Within r2SCAN+rVV10//rev-vdW-DF2, the reaction CH3CH2C* → CH3CHC* + H* on Ru/Si-terminated CsCl-type RuSi(110) (remark: not checked against measurements) is found to have a reaction energy E_rxn, non-interacting separate adsorbates of -0.05 eV.
A Zn atom (bonded to 3 O; to 4 O without the defect; 1.69 Å from the defect) at an O vacancy (charge 0; the missing O was bonded to 1 In and 3 Zn; nearest metals Zn at 1.5 Å, Zn at 1.7 Å, Zn at 1.8 Å, In at 2.3 Å and Zn at 3.3 Å) in amorphous In-Ga-Zn oxide (In:Ga:Zn = 1:1:4) was studied in r²SCAN (remark: not checked against measurements; a learned potential made the glass; with the core hole its sign may differ), where its initial-state Zn 1s core-level binding energy shift relative to the Zn average in the defect-free film equals 0.43 eV and its change in the atom's initial-state Zn 1s binding energy on introducing the defect equals 0.95 eV.
the reaction [Ni(H2O)6]²⁺ + C2H3N3 ⇌ [Ni(C2H3N3)(H2O)5]²⁺ + H2O in aqueous solution (ligand, in any protonation state: 1,2,4-triazole) was studied in PBE0-D3(BJ)/SMD//B3LYP-D4 with no outer waters (remark: the same calculation in ωB97M-V/SMD missed its lab check; the method's mean absolute error on like measurements is 8.8 log units), where its log10 of the complex formation constant at 25 °C equals 2.3.
Within PBEsol ΔSCF on r2SCAN+rVV10 geometries, a Si atom (in SiH2; bonded to 2 H, and to 2 O and Zr of the surface) of reacted SiH2I2 (split into SiH2 (on O and Zr), I (on Zr) and I (with no bond to the surface)) on hydroxylated monoclinic ZrO2(-111), with 4.5 bridging OH per nm² (coverage 0.75 per nm²) (remark: not checked against measurements; other products may be lower) is found to have a Si 2p3/2 binding energy shift with respect to Si bound to 2 H and 2 I atoms in gaseous SiH2I2 of -1.61 eV.
Within rev-vdW-DF2, the reaction C2H4* → 2 CH2* on Mo/Si-terminated tetragonal MoSi2(110) is found to have a carbon–carbon distance in the transition structure (bond being broken) of 2.26 angstrom, a magnitude of the imaginary frequency at the transition state in the rigid-slab approximation of 305 cm-1, a net atomic Bader charges summed over the adsorbate in the transition state of -1.33 e and a zero-point energy contribution to the forward activation barrier of -0.08 eV.
Within scalar-relativistic r2SCAN, a two-atom system of uncharged Ga and Os in free space (lowest electronic state found) is found to have an energy gap between the two lowest electronic configurations found at 0.35 Å of 0.14 eV, an energy gap between the two lowest electronic configurations found at 0.4 Å of 0.24 eV, an energy gap between the two lowest electronic configurations found at 0.45 Å of 0.09 eV, an energy gap between the two lowest electronic configurations found at 1.3 Å of 0.53 eV, an energy gap between the two lowest electronic configurations found at 1.4 Å of 0.05 eV and an energy gap between the two lowest electronic configurations found at 1.5 Å of 0.35 eV.
a two-atom system of uncharged C and Ir in free space (lowest electronic state found, head-on collision, by centre-of-mass energy) was studied in scalar-relativistic ωB97M-V (remark: not checked against measurements), where its closest-approach distance at 300 eV equals 0.647 angstrom, its closest-approach distance at 1000 eV equals 0.4451 angstrom and its closest-approach distance at 3000 eV equals 0.2967 angstrom.
Within ωB97M-V//r2SCAN+rVV10, HF adsorbed on Br-terminated Si(100)-(2×1) with one Br per dimer atom (coverage 0.85 per nm², intact) (remark: not checked against measurements) is found to have an adsorption energy E_ads (negative = exothermic) of -0.25 eV.
an adsorbed C atom on the Mo(110) surface (1.8 C atoms/nm², most stable site) was studied in r2SCAN+rVV10 on rescaled rev-vdW-DF2 geometries (remark: the same calculation in rev-vdW-DF2 missed its lab check on pure metals), where its formation energy of adsorbed carbon from CH4(g) with 2 H2(g) as byproduct (negative means exothermic) equals 1.14 eV.
The (F(C) + V(C)) complex in 4H-SiC (4H polytype, charge +3, on the C site with 4 Si at 1.89 Å and the C site with 4 Si at 1.88 to 1.90 Å, atom: Si with 2 C at 1.93 to 1.94 Å and 1 Si at 2.36 Å, 1.4 Å from the defect) was studied in HSE06 ΔSCF on r2SCAN geometries (remark: such values missed their lab check; the frozen core may make Si's shifts 10 to 20% too large), where its Si 2p core-level shift relative to the same site in the perfect crystal equals 0.67 eV and its Si 2p core-level binding energy shift relative to the average over Si sites in the perfect crystal equals 0.69 eV.
HfCl4 adsorbed on a full inhibitor layer of acetylacetone (enol) (bound by Hacac → C5H7O2* + ½ H2; 2.4 per nm²) on bare Pt(111) (1.67 nm² cell, gas at 10 Pa) was studied in transition-state theory on r2SCAN+rVV10 (remark: not checked against measurements; with estimated vibrations), where its common logarithm of the fraction of sites occupied by the intact molecule at equilibrium at 250 °C, disregarding reactions equals -2.1.
The band of the bend of GeH bonded to two Ge (the higher in wavenumber of 2 such; one mode per cell) at the reacting site after the step H* + H* → H2(g) (with both atoms from the first of two neighbouring top atoms that aren't dimerised (GeH-H and GeH-H); each site atom also has an outer H) on H:Ge(001)-2×1 (2.6 nm² cell) was studied in r2SCAN+rVV10 (remark: the product may have lower forms), where its harmonic normal-mode frequency equals 566 cm-1 and its harmonic wavenumber with deuterium substituted for hydrogen equals 407 cm-1.